Calculated properties

crystal  space group  method  theoretical E_g [eV]
Eu2Au4ZnGaIn2  C222  HSE06  0.00